{"compound": "Si₂CGe", "space_group": "P3m1, #156", "method": "rev-vdW-DF2", "electronic density of states near the Fermi level (within about 0.4 eV) [states/eV per atom]": 0.187}
{"compound": "YScGeSiO₇", "space_group": "P1, #1", "method": "optB86b-vdW", "remark": "doubtful", "harmonic mean of the directional hole effective masses [m₀]": 2.485}
{"compound": "TaHf5CN5", "space_group": "P3m1", "system": "W substituting for Ta, 1 in 4", "method": "r2SCAN", "remark": "doubtful: the cells may differ in a second way, such as a distortion that only some of them made, so their differences needn't come from the stated change", "a [Å]": 3.205, "lattice parameter c [Å]": 15.61, "average bond length at the dopant site (6 nearest neighbors) [Å]": 2.257, "ΔV_atom/V_atom [%]": -0.025}
{"compound": "ordered Cd₀.₅Zn₀.₅S₀.₅Se₀.₅", "space_group": "Pmc2₁, #26", "system": "neutral selenium antisite on the sulfur site, 32-site supercell, all Δμ = 0 relative to the elemental phases", "method": "LDA", "remark": "doubtful: it includes the strain energy of another functional's geometry", "formation enthalpy [eV]": 0.3}
{"compound": "chromium monosilicide", "space_group": "P2₁3, #198", "system": "(001) slab, 9.1 Å thick layer", "method": "LDA", "remark": "doubtful", "electronic density of states near the Fermi level (within about 0.2 eV) [states/eV per atom]": 0.974}
{"compound": "Sc2In3GaN6", "space_group": "P4mm", "system": "Y substituting for Sc (site 1 of 2), 1 in 8", "method": "PET-OMat-S (machine-learned potential)", "energy of substitution [eV]": 0.3}
{"compound": "cubic aluminium antimonide", "expt.": "band gap 1.6 eV (sphalerite, 298 K)", "method": "SCAN", "calculated band-gap energy [eV]": 1.4}
{"compound": "In₃Cu₅O₄", "space_group": "P2, #3", "system": "neutral hydrogen interstitial defect, 24-site supercell, all Δμ = 0 relative to the elemental phases", "method": "r2SCAN", "remark": "doubtful: it includes the strain energy of another functional's geometry", "formation enthalpy [eV]": -0.1}